First-principles data

1. rhombohedral Sb [R-3m], +1% uniaxial strain along [1-100]: r²SCAN unscreened plasma energy averaged over polarisation directions 2.358 eV, directionally averaged resistivity–mean free path product 84.90 10⁻¹⁶ Ω m²